A Ga atom (bonded to 4 O; 3.05 Å from the defect) at interstitial H (charge -1; as H on metal; nearest metals In at 1.8 Å, In at 2.0 Å, Ga at 3.0 Å, Ga at 3.0 Å and In at 3.1 Å) in amorphous InGaZnO4 was studied in HSE06 on r2SCAN geometries (remark: such values missed their lab check; a learned potential made the glass; usually not the lowest form at this charge; includes a lasting rearrangement of the glass), where its quadrupole coupling C_Q of ⁷¹Ga equals 20.9 MHz.